Computed values

Compound & Space group & System & Method & Remark & Isotropic HFCC of magnesium-25 [MHz] & Anisotropic ²⁵Mg hyperfine coupling constant b (A∥ = a + 2b) [MHz] \\
\hline
cubic MgO & Fm-3m, No. 225 & Hg-on-Mg substitution, charge -1, spin 1/2, about Oh symmetry, nucleus: Mg with 6 O at 2.10 to 2.11 Å, 5.15 Å from the atom with the most spin, mean of 24 alike & HSE06 & the isotropic part lacks core polarization & -0.51 & -0.03 \\